Ca1 Cu4 Eu1 Mg4 [P-1] / DFT (PBEsol) / E_f -0.09 eV/atom
Al4 Co1 Ir1 Rh2 [R-3m] / optB88-vdW (remark: doubtful: it includes the strain energy of another functional's geometry) / E_f -0.89 eV/atom